Calculated properties

PBEsol on rescaled r2SCAN geometries predicts that He migration by the interstitial mechanism in ZrSi2 (space group Cmcm) (remark: not checked against measurements; reaching this path from the most stable site may cost more) has a migration barrier for diffusion within the (010) plane (without zero-point energy) of 1.56 eV and a migration barrier for diffusion within the (010) plane (with zero-point energy from r2SCAN) of 1.50 eV.